r²SCAN with half a core hole run on low-density a-InGaZnO₄ (ρ = 4.75 g/cm³), O atom (neighbours Ga at 1.84 Å (which has 4 O), Zn at 1.94 Å (4 O), In at 2.12 Å (5 O)), quenched sample no. 8, free of defects, convolved with a 1 eV broadening function, energies calibrated on the observed peak of ZnO (remark: such values missed their lab check; a learned potential made the glass) finished: onset of the O K-edge absorption (where the cross-section reaches 0.25 Mb) = 531.91 eV, centroid of the O K-edge absorption (over 528 to 548 eV) = 538.93 eV, peak energy of the O K-edge absorption (1st of 2 peaks) = 533.4 eV, peak energy of the O K-edge absorption (2nd of 2 peaks) = 538.1 eV